compound & system & theory & remark & result \\
\hline
polar o-phase (Pca21) Hf0.5Zr0.5O2 (010) film with 6 layers of metal ions and vacuum on both sides & [001] polar axis, layer-by-layer Hf/Zr ordering, biaxial strain ε = +3%, adsorbate-free & PBEsol on r2SCAN+rVV10 geometries & not checked against measurements & E_surf (mean of both faces, relative to the equally strained crystal) 1.6 J/m2; total energy minus that of the strain-free bulk P21/c structure 609.9 meV per cation; energy of the corresponding bulk at the same strain with respect to unstrained monoclinic (P21/c) bulk 127.9 meV per cation; absolute electrostatic potential energy difference between the vacuum regions on either side of the slab 0.00 eV \\
a free-standing (100) film of 6 cation layers cut from polar orthorhombic (Pca21) ZrO2 & polar axis c, with 2 HF taken up on each face per 26 Å² cell & PBEsol on r2SCAN+rVV10 geometries & not checked against measurements & E_surf (mean of both faces, relative to the crystal and free HF at 0 K) -0.8 J/m2; E − E_ref (ref.: bulk monoclinic P21/c with isolated HF at 0 K) -162.7 meV per cation; bulk energy of the parent phase with respect to monoclinic P21/c bulk 52.3 meV per cation; E_ads per HF on the clean slab (negative if exothermic) -1.815 eV \\
unsupported (111) nanosheet comprising 5 cationic layers of m-HfO2 (P21/c) & H2O adsorbed on both faces, 3 per 49 Å² on each & LDA on r2SCAN+rVV10 geometries & the same calculation in r2SCAN+rVV10 missed its lab check & E_surf (mean of both faces, relative to the crystal and free H2O at 0 K) -0.2 J/m2; E_ads per H2O on the clean slab (negative if exothermic) -1.875 eV \\